{"compound": "pristine Ru(0001)", "system": "band of the C-H stretch of CH bonded to two C and Ru (the higher in wavenumber of 2 such; 5 modes per cell) at the reacting site after the step RuCp2 → Ru(C5H5)* + C5H5*, cell covering 1.0 square nanometres", "method": "rev-vdW-DF2", "remark": "the product may have lower forms", "average length of the bonds undergoing the stretching vibration [Å]": 1.089}
{"compound": "HfZrO4", "space_group": "Pc", "system": "La on Hf's site next to Y on Zr's site, polar orthorhombic phase, Hf and Zr in alternate (001) planes, charge 0", "method": "r2SCAN", "remark": "such values missed their lab check", "O 1s BE shift vs. defect-free bulk in the initial-state approximation (single atom 4.0 Å from the defect centre, higher-valued of 2 environments at this distance) [eV]": -0.10, "ΔEB(O 1s) w.r.t. perfect bulk (initial-state approx., 1 atom, 4.1 Å from defect center) [eV]": -0.18, "ΔEB(O 1s) w.r.t. perfect bulk (initial-state approx., 1 atom, 4.6 Å from defect center) [eV]": 2.73, "ΔEB(O 1s) w.r.t. perfect bulk (initial-state approx., 1 atom, 6.9 Å from defect center) [eV]": 0.27}
{"compound": "Ga₇AlAs₈", "space_group": "F4̄3m", "system": "point defect Pᵢ, alloy with an ordered atomic arrangement", "method": "DD-RSH-CAM", "remark": "a lower state may be missing; this method missed its lab check", "highest stable charge state [e]": 1, "lowest stable defect charge state [e]": -1}
{"compound": "SiH₂Cl₂ adsorbed on the Si-terminated (011) surface of MnP-type RhSi (axes b < a < c) with 17.7 F per nm² adsorbed beforehand", "system": "1.58 nm² of surface per periodic cell", "method": "rev-vdW-DF2", "remark": "the surface itself rearranges; the layer rearranges into a lower form than its reference; an adsorbed state may be short-lived; the layer has a lower arrangement that the search missed; may include a further rebuilding of the surface", "sum of net atomic Bader charges over the adsorbate [e]": 0.04, "ΔΦ (after minus before adsorption) [eV]": -0.18, "highest harmonic vibrational frequency of the adsorbate [cm-1]": 2233}
{"compound": "Al₂O₃ (amorphous) between the (111) faces of two platinum electrodes", "system": "O atom (bonded to 3 Al at 1.78 to 1.84 Å; 4.8 Å into the amorphous Al2O3 from the electrode's outer plane) in a stack", "method": "r2SCAN", "remark": "one small model of the interface", "O Bader charge (ground state) [e]": -1.72, "electron gain on the core-hole atom in bands within about 1 eV of the Fermi level": 0.00}
{"compound": "Aurivillius-phase SrBi2Ta2O9", "space_group": "Cmc21", "system": "C on Bi's site", "method": "HSE06", "remark": "not checked against measurements", "highest stable charge state [e]": 1, "lowest stable defect charge state [e]": 0.00}
{"compound": "amorphous SiO₂ surface with 4.1 fluorine atoms per square nanometer", "system": "etch step (*O)SiF3 + NF3(g) → *ONF2 + SiF4(g) (NF3 breaking the last Si-O back bond; once the site has reacted with 1 HF), at the Si atom initially coordinated to three F at 1.56, 1.57 and 1.57 Å and one O at 1.61 Å, breaking the 1.61 Å bond, 1.45 nm² supercell", "method": "r²SCAN+rVV10", "remark": "one patch of a glass that a learned potential made; one site of one small amorphous model; the surface is metastable, as it has a lower form; charges from the smooth valence density", "net Bader charge on the O atom involved in the reaction at the transition state [e]": -1.42, "net Bader charge on the Si atom involved in the reaction at the transition state [e]": 3.30, "net Bader charge on the N atom involved in the reaction at the transition state [e]": 0.94, "net Bader charge on the F atom involved in the reaction at the transition state [e]": -0.79}
{"compound": "H₂O₂* → OOH* + H* on Ir(111) precovered with 2.9 CH₂CHCH₂/nm²", "system": "1.03 nm² of surface per periodic cell", "method": "r²SCAN+rVV10//rev-vdW-DF2", "remark": "the same calculation in rev-vdW-DF2 missed its lab check on clean surfaces' barriers; it binds differently on the clean surface", "ETS(covered) − ETS(clean), both relative to the gas phase [eV]": -0.02}
{"compound": "gallium nitride", "system": "Si_Ga-Mn_Ga associate, charge 0, spin 5/2, about Cs symmetry, nucleus: Si with 4 N at 1.74 to 1.79 Å, part of the defect, 3.18 Å from the atom with the most spin", "method": "PBEsol on HSE06 geometries", "∫(ρ↑ − ρ↓) dV over the atom's Voronoi cell [electrons]": 0.011}
{"compound": "ferroelectric orthorhombic hafnia", "system": "Si_Hf-Sc_Hf associate, charge -2, spin 1/2, about C1 symmetry, nucleus: O with 1 Si at 1.68 Å and 2 Hf at 2.17 to 2.22 Å, 1.68 Å from the atom with the most spin", "method": "DD-PBE0 on HSE06 geometries", "remark": "the electron may be partly the host's own; the sign means little, as η is near 1", "¹⁷O quadrupolar coupling constant CQ [MHz]": 3.13}
{"compound": "alpha-aluminum oxide", "space_group": "R3̄c", "system": "Hf_Al-Cl_O associate, charge +1, spin 1/2, about C1 symmetry, nucleus: O with 3 Al at 1.81 to 1.96 Å and 1 Hf at 2.01 Å, 2.01 Å from the atom with the most spin", "method": "DD-PBE0 on HSE06 geometries", "isotropic ¹⁷O hyperfine constant A_iso [MHz]": 0.90, "electron–nuclear dipolar coupling constant T for ¹⁷O (A∥ = A_iso + 2T) [MHz]": -6.53, "¹⁷O quadrupolar coupling constant CQ [MHz]": 2.10, "∫(ρ↑ − ρ↓) dV over the atom's Voronoi cell [electrons]": 0.065}
{"compound": "4H-silicon carbide", "system": "Sc_Si-As_Si associate, ground-state configuration in each charge state", "method": "HSE06", "remark": "not checked against measurements", "hydrostatic strain-induced shift in formation energy for charge state q = 0 at ΔV/V = -1.5% [meV]": 254, "hydrostatic strain-induced shift in formation energy for charge state q = 0 at ΔV/V = +1.5% [meV]": -249, "E_form(ε_biax = -2%) − E_form(ε_biax = 0), (001) plane, q = 0 [meV]": 697, "E_form(ε_biax = +2%) − E_form(ε_biax = 0), (001) plane, q = 0 [meV]": -714, "E_form(ε = -1%) − E_form(ε = 0), uniaxial σ ∥ [100], q = 0, lowest-energy orientation [meV]": 136, "E_form(ε = +1%) − E_form(ε = 0), uniaxial σ ∥ [100], q = 0, lowest-energy orientation [meV]": -144}
{"compound": "the reaction Mo(NH3)I3* → MoI3* + NH3* on Mo/N-terminated β-Mo2N(001)", "method": "rev-vdW-DF2", "remark": "this method missed its lab check; close to its periodic image, so may depend on the cell's size; no saddle, as the path falls straight to the products; further bonds break past the saddle", "top of the proposed energy profile, referenced to the adsorbed reactant [eV]": 0.20}
{"compound": "AlN(0001) with 75% F coverage relative to the top-layer Al sites", "system": "surface Al atom (bonded to 3 N, and to N of the adsorbate; 1.7 Å below the adsorbate-free surface's top heavy atom) beside intact adsorbed pyridine, at a coverage of 1.00/nm²", "method": "r²SCAN+rVV10", "remark": "the slab has an unscreened polarization field; a bond of the surface opens", "length of the shortest aluminum–nitrogen bond [Å]": 1.87, "largest bonded Al–N distance [Å]": 1.90, "Al(surface)-N(adsorbate) bond distance [Å]": 1.96}
{"compound": "shorted SrRuO₃(001)/PbTiO₃(001)/SrRuO₃(001) MFM stack (tetragonal P4mm ferroelectric, SrO electrode termination)", "system": "17-cation-plane film, TiO₂ termination, cubic perovskite SrRuO₃ electrodes coherently strained to the film, sharp single-domain model, top terminal cation plane fully Nb-substituted, polarization pointing down, away from the top interface", "method": "RPBE on r²SCAN+rVV10 geometries", "remark": "the same calculation in HSE06 missed its lab check; sensitive to the k-mesh; carriers spilled into the film in r2SCAN+rVV10, so barriers and fields reflect a pinned band edge, not the interface; electrons in the film probably pin an interface's barrier", "electron barrier Φe at the interface with negative bound polarization charge [eV]": 0.22, "electron Schottky barrier height with polarization pointing toward the interface [eV]": -0.30, "p-type Schottky barrier with polarisation pointing away from the interface [eV]": 1.52, "hole injection barrier at the electrode to which the polarization points [eV]": 2.04}
{"compound": "nitrogen-doped polar orthorhombic HfO₂ (space group Pca2_1), N on 3.12% of anion sites, compensating V_O on 1.56% of O sites", "system": "Hf₃₂O₆₁N₂ cell, energetically most favorable orientation of this phase when held to the polar phase's (111) plane at 0% equibiaxial strain", "method": "PBEsol", "remark": "not checked against measurements", "ΔE vs. polar Pca21 film [meV per formula unit]": 0.0}
{"compound": "2H-molybdenum ditelluride", "system": "point defect Ga_Mo, chemical potentials referenced to the elemental phases", "method": "r²SCAN+rVV10 with HSE06 band edges", "remark": "not checked against measurements", "ΔHf (EF = E_VBM + Eg/2) [eV]": 2.78, "stable charge state q at midgap EF [e]": 0.00}
{"compound": "monoclinic zirconium dioxide", "system": "point defect C_O, 3-coordinate O site, mean O–Zr bond length 2.09 Å, spin-only moments 1 μB (charge +3) and 2 μB (charge +2)", "method": "HISS", "remark": "it has rearranged away from the named sites; one charge is never the lowest (negative U); the spin is unsure", "ΔQ (+3/+2) [amu^½ Å]": 5.92, "max. atomic displacement, +3/+2 [Å]": 1.03}
{"compound": "zinc at the coincidence-lattice interface between the (111) face of Rh and the (001) face of TiN", "system": "most compressed Rh site substituted (one solute per 1.00 nm²), 16:11 commensurate cells, misorientation 4.3°, TiN strains 2.4% and -0.8%", "method": "r2SCAN", "remark": "not checked against measurements; an idealized interface, with no sites tried inside the TiN", "segregation energy relative to a substitutional site in bulk Rh (negative = favorable segregation) [eV]": -0.16}
{"compound": "individual Nb atom on a free-standing 1H-WSe₂ membrane with a defect cut from its upper face by removing one W and three Se atoms bonded to it", "system": "as adsorbed, incident from above, supercell with 77 atoms in the sheet", "method": "r²SCAN+rVV10", "HOMO level, with the atom-side vacuum level as zero [eV]": -5.38, "E_LUMO − E_vac (atom side) [eV]": -5.24}
{"compound": "polar Pca2₁ Hf₀.₅Zr₀.₅O₂ with cation-site fractions of 12.5% Sc and 6.25% W", "system": "stress-free, one Hf₁₃Zr₁₃Sc₄W₂O₆₄ SQS, monodomain, 1 = long axis, 3 = polarization direction with fluorite as the nonpolar reference", "method": "HSE06", "remark": "not checked against measurements", "33 component of the piezoelectric stress tensor e [C/m²]": -1.71, "31 component of the piezoelectric stress tensor e [C/m²]": -2.84, "32 component of the piezoelectric stress tensor e [C/m²]": -1.86, "15 component of the piezoelectric stress tensor e [C/m²]": -0.54, "24 component of the piezoelectric stress tensor e [C/m²]": 0.42}
{"compound": "threefold-coordinated Si with two C and one N neighbours and an unpaired dangling bond, near the nitrided SiO₂/4H-SiC(112̄0) interface", "system": "0.6 Å into the 4H-SiC from interface 1, total charge 0, reaction: Si-H + NH3 → Si-NH2 + H2", "method": "r²SCAN + harmonic transition-state theory", "remark": "one path at one site in one model; the bonds that change differ from those named; only H's modes are counted, with one too many at the saddle; no tunnelling; not checked against measurements", "deuterium kinetic isotope effect (kH/kD) on the forward rate constant at 125 °C": 1.1, "deuterium kinetic isotope effect (kH/kD) on the forward rate constant at 400 °C": 1.0, "reverse-rate isotope ratio, H over D, at T = 125 °C": 0.4, "reverse-rate isotope ratio, H over D, at T = 400 °C": 0.8}
{"compound": "the gas-phase protolysis CrO2Cl2 + N2H4 → CrO2(NH2NH)Cl + HCl", "method": "PW6B95-D3(BJ)//ωB97X-D3(BJ)", "remark": "the same calculation in ωB97M-V missed its lab check on transition metals' reaction enthalpies", "enthalpy change from reactants to products at 298 K [kJ/mol]": -9.0}
{"compound": "initially clean TiN(100) with 1.4 H atoms added per nm²", "system": "recoil ejection of TiH from the surface, TiH with 5 Ti-N bonds to the surface given 8.95 eV of translational energy straight out along the normal, its Ti starting 1.75 Å under the highest atom, single run in a 0.71 nm² cell at 0 K", "method": "r²SCAN molecular dynamics", "TiH height at 119.8 fs relative to its initial position [Å]": 3.52, "TiH height at 157.3 fs relative to its initial position [Å]": 4.00}